{"compound": "a-InGaZnO (In:Ga:Zn = 1:4:1)", "system": "O atom (bonded to 2 Ga and 1 Zn; 3.85 Å from the defect) at interstitial H (charge -1; as a hydroxyl; nearest metals Ga at 2.5 Å, Zn at 2.7 Å, In at 2.7 Å, Ga at 3.0 Å and In at 3.0 Å)", "method": "LAK on r2SCAN geometries", "remark": "such values missed their lab check; a learned potential made the glass; it may ionize in a larger cell; metals trap two of the electrons, and in HSE06 such forms are almost never as stable as charge +1; includes a lasting rearrangement of the glass", "electric quadrupole coupling constant C_Q of the O-17 nucleus [MHz]": 4.70}